Calculated properties

* UBa3NaS6 in R-3c: r2SCAN+rVV10 E_f -2.15 eV/atom
* Tl5PS4Br2 in Amm2: r2SCAN+rVV10 ΔE_hull 50 meV per atom, E_coh per atom 3.16 eV/atom, ρ 6.18 g cm⁻³, E_form (SOC) -0.546 eV/atom
* NbTi2ScN4 in P2/m: r2SCAN ωp 6.39 eV, root-mean-square Fermi velocity 6.47 ×10⁵ m/s, resistivity–mean free path product (ρλ) 8.17 ×10⁻¹⁶ Ω m², lowest Drude plasma frequency 5.37 eV, plasma frequency along the direction where it is highest 6.91 eV, ρ × λ (best axis) 7.26 ×10⁻¹⁶ Ω m²
* C7H9Br4NTi in Aea2: r2SCAN+rVV10 elastic stiffness constant C11 15.1 GPa, elastic stiffness constant C12 7.4 GPa, elastic stiffness constant C13 5.5 GPa, elastic stiffness constant C22 19.2 GPa, elastic stiffness constant C23 6.1 GPa, elastic stiffness constant C33 21.8 GPa
* RhMgY2O6 in P21/c: HSE06 calculated minimum direct energy gap 1.66 eV
* Rh3Li in Imm2: r2SCAN absorption cross section per unit volume of a small sphere in water from 400 to 700 nm 8.6 μm²/μm³, absorption cross section per unit volume of a small sphere in water from 700 to 1350 nm 2.4 μm²/μm³
* PuSrGeO5 in C2/c: r2SCAN E_f -2.84 eV/atom
* Ca2MgPd2 in C2/c: r2SCAN interband imaginary permittivity ε″ at 0.5 eV 84, interband imaginary permittivity ε″ at 0.75 eV 41, interband imaginary permittivity ε″ at 1 eV 28, interband imaginary permittivity ε″ at 1.25 eV 21, interband imaginary permittivity ε″ at 1.5 eV 16, interband imaginary permittivity ε″ at 2 eV 8.2